Task: estimate the rev-vdW-DF2 result for Ti(N(CH3)2)2Cl2 adsorbed on Al-terminated γ-TiAl(110) precovered with 7.3 CH3 per nm² (1.37 nm² cell) (remark: the surface itself rearranges; the layer rearranges into a lower form than its reference; an adsorbed state may be short-lived).
Answer: maximum Ti-N bond length within the adsorbate 1.88 Å, maximum C-N bond length within the adsorbate 1.46 Å and maximum Ti-Cl bond length within the adsorbate 2.25 Å